crystal & space group & functional & remark & result \\
\hline
BBr$_3$ & P6$_3$/m & PET-OMAD-S+D3(BJ) (machine-learned potential) & without LO-TO splitting & highest optical phonon frequency at Γ 794 cm⁻¹ \\
GaSc$_3$N$_4$ & Cmmm & HSE06 & - & calculated E$_g$^dir 1.580 eV \\